{"compound": "hexagonal Al2Mo3N6", "space_group": "P63/mcm", "method": "DFT (r2SCAN)", "density [g/cm³]": 6.66, "cohesive energy [eV/atom]": 5.77}